ZrSi5C6 (R3), neutral Si-on-C antisite (site 2 of 4), 24-atom cell, from the pure elements
functional: GGA-PBE
defect formation energy: 3.1 eV

calcium dichloride (CaCl2) (Fm-3m), V_Ca⁰, 24-atom cell, Cl-rich
functional: BLYP
remark: doubtful: it includes the strain energy of another functional's geometry
defect formation energy: 1.8 eV

SrCu2Sb2 (P4/nmm), Cu_Sb⁰ (4-fold site), 30-atom cell, from the pure elements
functional: PET-OMAD-S (machine-learned potential)
defect formation energy: 0.7 eV

rock salt lead monoselenide (Fm-3m), H_i⁰, 32-atom cell, from the pure elements
functional: AM05
remark: doubtful: it includes the strain energy of another functional's geometry
defect formation energy: 1.5 eV

H2MnO2 (C2/m), neutral H vacancy, 30-atom cell, from the pure elements
functional: LDA
remark: doubtful: it includes the strain energy of another functional's geometry
defect formation energy: 0.6 eV

LiLaIn6 (P4/mmm), La_Li⁰, 32-atom cell, from the pure elements
functional: r²SCAN
defect formation energy: -1.3 eV

Mo2Ag2Cu (I4mm), Ag_Cu⁰, 25-atom cell, from the pure elements
functional: MACE-MPA-0 (machine-learned potential)
defect formation energy: 0.5 eV

Ru2Cl3Br3 (Amm2), V_Br⁰ (site 2 of 2), 32-atom cell, from the pure elements
functional: LDA
remark: doubtful: it includes the strain energy of another functional's geometry
defect formation energy: 2.8 eV

Bi2TiWO8 (C2), V_O⁰ (site 3 of 4), 24-atom cell, from the pure elements
functional: r²SCAN+rVV10
remark: doubtful: it includes the strain energy of another functional's geometry
defect formation energy: 4.8 eV

Sb4S3Te3, neutral S-on-Te antisite (site 1 of 3) in a sheet, 20-atom cell, from the pure elements
functional: PET-OMat-S (machine-learned potential)
defect formation energy: -0.4 eV

gold (Au) (Fm-3m), H_i⁰, 27-atom cell, from the pure elements
functional: GGA-PBEsol
remark: doubtful
defect formation energy: 0.6 eV

SiGe (Imm2), V_Si⁰, 32-atom cell, Ge-rich
functional: PET-OMat-S (machine-learned potential)
defect formation energy: 2.8 eV

trigonal Se (P3221), neutral H interstitial, 27-atom cell, from the pure elements
functional: PBE+D4
remark: doubtful: it includes the strain energy of another functional's geometry
defect formation energy: 1.1 eV

Li2TaNbO6 (R3), V_Li⁰ (site 1 of 2), 40-atom cell, from the pure elements
functional: GGA-PBE
remark: doubtful: it includes the strain energy of another functional's geometry
defect formation energy: 5.1 eV

Cd2AsBr (P3m1), As_Cd⁰ (4-fold site), 36-atom cell, from the pure elements
functional: GGA-PBE
remark: doubtful: it includes the strain energy of another functional's geometry
defect formation energy: 0.8 eV

Bi2Se3O10 (C2/c), V_O⁰ (site 2 of 5), 30-atom cell, from the pure elements
functional: GGA-PBE
defect formation energy: 0.6 eV

Co3NiSi8 (Cmmm), Ni_Si⁰ (next to 2 Co and 2 Ni), 24-atom cell, from the pure elements
functional: SevenNet-l3i5 (machine-learned potential)
defect formation energy: 0.6 eV

PtCuAl3 (P3m1), V_Pt⁰, 30-atom cell, from the pure elements
functional: PET-MAD-S 1.6 (machine-learned potential)
defect formation energy: 3.6 eV

HfTi2Si3C6 (P31m), V_Ti⁰, 36-atom cell, from the pure elements
functional: r²SCAN+rVV10
remark: doubtful: it includes the strain energy of another functional's geometry
defect formation energy: 8.0 eV

Mo2Ta2CN3 (P3m1), neutral N vacancy (site 2 of 3), 32-atom cell, from the pure elements
functional: PET-MAD-S 1.6 (machine-learned potential)
defect formation energy: 2.5 eV

ScAlN2 (P3m1), neutral Al vacancy, 36-atom cell, from the pure elements
functional: GGA-PBEsol
defect formation energy: 8.8 eV

NbSiC2 (P6_3mc), C_Si⁰, 32-atom cell, from the pure elements
functional: LDA
defect formation energy: 4.1 eV

ZrCo2 (Fd-3m), neutral Co-on-Zr antisite, 24-atom cell, Zr-rich
functional: LDA
remark: doubtful: it includes the strain energy of another functional's geometry
defect formation energy: 2.2 eV

tetragonal tungsten silicide (I4/mmm), V_W⁰, 27-atom cell, W-rich
functional: MACE-MPA-0 (machine-learned potential)
defect formation energy: 3.0 eV